DFT results

Q: What does r2SCAN+DMFT at 600 K with a fixed double counting give for Fe$_{6}$Ga$_{2}$Al (space group C2/m) (double counting: fixed, bands: r2scan, kelvin: 600)?
A: The magnetic-ion character at the poorer band edge in DMFT, set to 0 if gapless or if a wide band determines the gap is 0.00 % and the DMFT lasting moment m averaged over the Fe sites is 1.63 μ_B.

Q: What does PBEsol+DMFT at 600 K give for double perovskite strontium nickel molybdate (space group I4/m)?
A: The magnetic-ion character at the poorer band edge in DMFT, set to 0 if gapless or if a wide band determines the gap is 1 %.